First-principles data

compound & symmetry & case & functional & remark & substitution energy E$_{sub}$ [eV] \\
\hline
rhombohedral CsLaTe$_2$ & R3m & substitutional As impurity at the Te site (site 1 of 2), 1/14 substitution & DFT (r2SCAN) & - & 2.4 \\
Mo4GaGeC2 & P-6m2 & Sb substituting for Ge, 1 in 4 & MACE-MPA-0 (machine-learned potential) & - & 0.9 \\
rhombohedral Y$_3$Pd$_2$ & R-3 & substitutional Zr impurity at the Y site (10-fold site), 1/18 substitution & DFT (r2SCAN) & - & 0.7 \\
hexagonal Co$_3$Si & P6$_3$/mmc & substitutional vanadium impurity at the Co site, 1/18 substitution & mBEEF & doubtful: it includes the strain energy of another functional's geometry & -0.6 \\
monoclinic In$_2$Ga$_2$Al$_3$As$_7$ & Cm & substitutional Cd impurity at the Al site (site 3 of 3), 1/9 substitution & r2SCAN+D4+SOC & doubtful: it includes the strain energy of another functional's geometry & 1.4 \\
CdI2-type SiS2 & P-3m1 & Mn substituting for Si, 1 in 9 & MACE-MPA-0 (machine-learned potential) & doubtful: it includes the strain energy of another functional's geometry & -0.1 \\
NbRhCo2 & P4/mmm & Cu substituting for Rh, 1 in 8 & SevenNet-0 (machine-learned potential) & - & 0.9 \\
kyanite (Al$_2$SiO$_5$) & - & substitutional Bi impurity at the Al site (site 4 of 4), 1/8 substitution & DFT (r2SCAN) & doubtful: the cell isn't fully relaxed & 7.9 \\
trigonal Ga$_7$AlTe$_2$Se$_6$ & P3m1 & substitutional Cd impurity at the Ga site (site 3 of 7), 1/28 substitution & PET-OMat-S (machine-learned potential) & doubtful: it includes the strain energy of another functional's geometry & 0.8 \\
orthorhombic Ga$_2$Al$_2$PAs$_3$ & Fmm2 & substitutional Te impurity at the As site (site 1 of 2), 1/12 substitution & DFT (r2SCAN) & - & 1.3 \\
tetragonal TiTaRu$_6$ & P4/mmm & substitutional Ni impurity at the Ru site (next to 8 Ru and 4 Ti), 1/24 substitution & hybrid DFT (HSE06) & - & 0.2 \\
CdZnTe2 & P3m1 & Ag substituting for Zn, 1 in 9 & SevenNet-l3i5 (machine-learned potential) & - & 0.7 \\
Ba5Ga5Si & P-6m2 & Sb substituting for Si, 1 in 4 & PET-MAD-S 1.6 (machine-learned potential) & - & -2.3 \\
tetragonal Mg$_4$AuCu & I422 & substitutional Mn impurity at the Cu site, 1/4 substitution & DFT (r2SCAN) & - & 0.7 \\
monoclinic Hf$_5$C$_3$Sn$_2$ & C2/m & substitutional Si impurity at the C site (site 2 of 2), 1/9 substitution & DFT (r2SCAN) & - & 2.8 \\
cubic Ta$_3$Sn & Pm-3n & substitutional Al impurity at the Sn site, 1/16 substitution & r2SCAN+SOC & doubtful: it includes the strain energy of another functional's geometry & -0.3 \\
monoclinic In$_5$N$_3$P$_2$ & Cm & substitutional Pb impurity at the In site (site 3 of 5), 1/15 substitution & DFT (PBEsol) & - & 1.3 \\
tetragonal zirconium monosulfide & P4/nmm & substitutional La impurity at the Zr site, 1/16 substitution & hybrid DFT (HSE06) & - & -0.4 \\
monoclinic ZrSn$_3$Se$_8$ & P2/m & substitutional Al impurity at the Sn site (site 1 of 2), 1/9 substitution & DFT (LDA) & - & -0.8 \\
triclinic sodium manganese pyrophosphate & P-1 & substitutional Mg impurity at the Na site (5-fold site), 1/8 substitution & r2SCAN+rVV10 & doubtful: it includes the strain energy of another functional's geometry & 1.3 \\
MgCN2 & Pnma & S substituting for N (site 2 of 2), 1 in 16 & hybrid DFT (HSE06) & - & 3.2 \\
triclinic SrAg$_2$SnS$_3$Se & P1 & substitutional Bi impurity at the Sn site, 1/4 substitution & PET-OMat-S (machine-learned potential) & - & 1.2 \\
orthorhombic KNa$_2$BO$_3$ & Pmmn & substitutional Sr impurity at the Na site, 1/8 substitution & DFT (LDA) & doubtful: it includes the strain energy of another functional's geometry & 0.4 \\
monoclinic Ag$_4$In$_5$ & C2/m & substitutional Zn impurity at the In site (10-fold site), 1/15 substitution & DFT (LDA) & doubtful: it includes the strain energy of another functional's geometry & 0.1 \\